Simulation summary

Formula; Symmetry; System; observed; Functional; Result
ScGe2SbS5; -; 2D form; -; r²SCAN+rVV10; "lattice constant a 3.803 Å; mean distance to the nearest neighbour 2.625 Å; height between the outermost atoms 12.40 Å"
YNbO4; P2/c; -; YNbO4 (β-fergusonite, C2/c): density 5.57 g/cm³ (calculated from cell); DFT (PBEsol); "lattice constant a 5.090 Å; lattice constant b 5.395 Å; lattice constant c 5.281 Å; density 5.662 g/cm³; mean distance to the nearest neighbour 1.967 Å; β of the conventional cell 96.11 °"
CrPCl; -; 2D form, 2L, θ = 180°, P atop Cr; -; rev-vdW-DF2; "lattice constant a 3.465 Å; mean distance to the nearest neighbour 2.353 Å; height between the outermost atoms 8.229 Å; spacing of the two layers' centres 5.617 Å"
InAlAsSb; Pmm2; -; -; DFT (PBEsol); "lattice constant a 4.294 Å; lattice constant b 4.332 Å; lattice constant c 6.092 Å; density 4.961 g/cm³; mean distance to the nearest neighbour 2.580 Å; mean distance from Sb to its 4 nearest neighbours 2.705 Å"
CdF2; -; 2D form, 180°-twisted bilayer, F-on-F stacking; -; PBE+D3(BJ); "lattice constant a 3.524 Å; mean distance to the nearest neighbour 2.269 Å; height between the outermost atoms 7.059 Å; spacing of the two layers' centres 5.048 Å"
YCl; -; 2D form, 2L, parallel orientation, Cl eclipsing Cl; -; PBE+D3(BJ); "lattice constant a 3.672 Å; mean distance to the nearest neighbour 2.760 Å; height between the outermost atoms 16.23 Å; spacing of the two layers' centres 9.870 Å"
GeBrI; -; 2D form, 2L, θ = 180°, I atop Ge; -; rev-vdW-DF2; "lattice constant a 4.130 Å; mean distance to the nearest neighbour 2.899 Å; height between the outermost atoms 10.01 Å; spacing of the two layers' centres 6.632 Å"
Tl2O; -; sheet, two layers, turned 180°, Tl over Tl; -; DFT (r2SCAN); "lattice constant a 3.524 Å; mean distance to the nearest neighbour 2.540 Å; height between the outermost atoms 10.30 Å; spacing of the two layers' centres 7.260 Å"
Ge2P2Te; -; 2D form, parallel-stacked bilayer, P on top of Ge; -; PBE+D3(BJ); "lattice constant a 3.597 Å; mean distance to the nearest neighbour 2.427 Å; height between the outermost atoms 18.21 Å; spacing of the two layers' centres 10.48 Å"
WS2; -; 2D form, 2L, parallel orientation, S eclipsing S; -; rev-vdW-DF2; "lattice constant a 3.169 Å; mean distance to the nearest neighbour 2.416 Å; height between the outermost atoms 9.975 Å; spacing of the two layers' centres 6.819 Å"
SnS2; -; 2D form, bilayer, parallel stacking, S above subsurface S; -; PBE+D3(BJ); "lattice constant a 3.660 Å; mean distance to the nearest neighbour 2.580 Å; height between the outermost atoms 8.790 Å; spacing of the two layers' centres 5.826 Å"
BiSbS3; -; 2D form, parallel-stacked bilayer, S on top of Bi; -; PBE+D3(BJ); "lattice constant a 3.937 Å; mean distance to the nearest neighbour 2.733 Å; height between the outermost atoms 15.92 Å; spacing of the two layers' centres 9.358 Å"
PtS2; -; 2D form, 2L, parallel orientation, S eclipsing S; -; PBE+D3(BJ); "lattice constant a 3.536 Å; mean distance to the nearest neighbour 2.389 Å; height between the outermost atoms 8.458 Å; spacing of the two layers' centres 5.976 Å"
YScIn2N4; Cm; -; -; DFT (r2SCAN); "lattice constant a 11.00 Å; lattice constant b 3.328 Å; lattice constant c 5.710 Å; density 6.757 g/cm³; mean distance to the nearest neighbour 2.296 Å; β of the conventional cell 99.33 °"
TaS2; -; 2D form, 180°-twisted bilayer, S-on-S stacking; -; r²SCAN+D3(BJ); "lattice constant a 3.369 Å; mean distance to the nearest neighbour 2.466 Å; height between the outermost atoms 9.523 Å; spacing of the two layers' centres 6.489 Å"
YIrAl; Imma; -; -; DFT (PBEsol); "lattice constant a 5.299 Å; lattice constant b 5.616 Å; lattice constant c 7.219 Å; density 9.527 g/cm³; mean distance to the nearest neighbour 2.761 Å; mean distance from Al to its 6 nearest neighbours 2.645 Å"